{"compound": "RhLaMgGe2", "space_group": "I-4m2", "method": "DFT-HSE06", "density of states within about 0.2 eV of the Fermi energy [states/eV per atom]": 0.295}
{"compound": "InBr2", "space_group": "Pnna", "system": "lead atom occupying an indium lattice site (4-fold site), on 1 of 16 sublattice sites", "method": "TM", "remark": "doubtful: it includes the strain energy of another functional's geometry", "substitution energy [eV]": 1.11}
{"compound": "Co3FeMg2", "space_group": "R-3m", "method": "PBEsol+DMFT", "largest lasting magnetic moment of any d shell in the paramagnetic regime [μB]": 2.025, "max. instantaneous d moment [μB]": 2.420}
{"compound": "Fe2Pd8Au", "system": "(001) film, about 12 Å thick (on the ordered crystal's own axes)", "method": "WC", "total magnetic moment per atom [μ_B/atom]": 0.81}
{"compound": "Zr2N2O", "space_group": "I4/mmm", "system": "(101) slab, t_film = 7.5 Å", "method": "r2SCAN+D3(BJ)-ATM+SOC", "conduction band minimum below the vacuum level [eV]": 2.42}
{"compound": "BiAlO3", "space_group": "Pcca", "system": "(001) surface, 9.8 Å film", "method": "HISS+SOC", "VBM depth below vacuum [eV]": 6.44}
{"compound": "AlInMg", "space_group": "I4mm", "system": "neutral aluminum-on-magnesium antisite defect, supercell of 27 atoms", "method": "DFT-PBEsol", "density of states within about 0.4 eV of the Fermi energy [states/eV per atom]": 0.454}
{"compound": "Ga2AlIn2As4Sb", "space_group": "Cm", "method": "DFT-PBEsol", "volume [A^3/atom]": 26.0}
{"compound": "Zn2InPN4", "space_group": "Pmn21", "system": "Fe substituting for Zn, 1 in 8", "method": "DSH", "calculated max. energy gap near E_F [eV]": 2.855, "calculated ε(lowest unoccupied) − ε(highest occupied) [eV]": 2.855, "net μ_spin per cell [μB]": 4, "largest atomic spin magnetic moment [μB]": 3.557}
{"compound": "Mn5V4Nb", "space_group": "P4/mmm", "system": "(101) slab, t_film = 8.5 Å", "method": "DFT-HSE06", "density of states within about 0.2 eV of the Fermi energy [states/eV per atom]": 0.412}
{"compound": "Al2Ga3InN6", "space_group": "P31m", "system": "(10-10) slab, t_film = 4.8 Å", "method": "DFT (LDA)", "conduction band minimum below the vacuum level [eV]": 4.60}
{"compound": "CdGeTeO6", "space_group": "P312", "system": "N substituting for O, 1 in 18", "method": "DFT-r2SCAN", "cell parameter a [Å]": 5.064, "c-axis lattice parameter [Å]": 4.880, "average nearest-neighbor distance at the 2-coordinate dopant site [Å]": 1.988, "relative variation of the volume per atom [%]": 0.752}
{"compound": "Al2SiSe", "space_group": "I-42d", "system": "(110) slab, t_film = 8.0 Å", "method": "MS-PBEl", "calculated min. direct gap [eV]": 1.134}
{"compound": "PdCs2Sb2", "space_group": "Cmcm", "method": "DFT-r2SCAN", "calculated band-gap energy [eV]": 1.01}
{"compound": "GaFrSSe", "space_group": "P-1", "system": "(100) slab, t_film = 5.5 Å", "method": "DFT-r2SCAN", "surface energy σ [J m-2]": 0.33}
{"compound": "IrBaO2", "space_group": "Cmcm", "method": "MACE-MPA-0 (machine-learned potential)", "volume [A^3/atom]": 17.4}